PBEsol predicts that a 2D sheet of ordered TiS1.5Se0.5 has a workfunction of 5.60 eV.
PBEsol gives a 2D sheet of MoVSe4 (on the lattice of MoVS4) a workfunction of 5.28 eV.
HSE06 predicts that a 2D sheet of vanadium ditelluride (remark: doubtful: this k-mesh is coarse for a metal) has a workfunction of 5.23 eV.
PBE gives a 2D sheet of ordered Ta0.5Nb0.5MoSe4 a workfunction of 5.44 eV.
PBE predicts that a sheet of ZnIn2S4 (-3% uniaxial strain along a shortest lattice vector) (remark: doubtful) has a workfunction of 6.72 eV.
rSCAN predicts that a 2D sheet of TaSnS2Se2 (remark: doubtful) has a workfunction of 5.35 eV.
PBE gives a sheet of ZrSnSe4 (-2.4% uniaxial strain in its plane, at right angles to a shortest lattice vector) a workfunction of 5.83 eV.
LDA gives a 2D sheet of WReS4 (+2% uniaxial strain in its plane, at right angles to a shortest lattice vector, other dimensions held) a workfunction of 4.67 eV.
PBEsol gives a sheet of MoReS2Se2 (+3% uniaxial strain in its plane, at right angles to a shortest lattice vector) (remark: doubtful) a workfunction of 4.79 eV.
r2SCAN predicts that a 2D sheet of VWS2Se2 (on the lattice of NbWS2Se2) has a workfunction of 5.69 eV.
HSE06 gives a sheet of VNi3Te8 (+2.25% biaxial strain in its plane) (remark: doubtful: this k-mesh is coarse for a metal) a workfunction of 4.82 eV.
LDA predicts that a sheet of TaWS4 (+3% biaxial strain in its plane) has a workfunction of 6.26 eV.
PBEsol predicts that a 2D sheet of NbWS2Se2 (remark: doubtful) has a workfunction of 5.82 eV.
r2SCAN gives a 2D sheet of SnMoSe4 (+2.4% uniaxial strain in its plane, at right angles to a shortest lattice vector) a workfunction of 5.60 eV.
HSE06 predicts that a 2D sheet of cupric oxide (remark: doubtful: this k-mesh is coarse for a metal) has a workfunction of 4.91 eV.
WC gives a 2D sheet of PbSnNF (remark: doubtful: it relaxed to a cell whose proportions differ from the given one's by over 8%) a workfunction of 4.88 eV.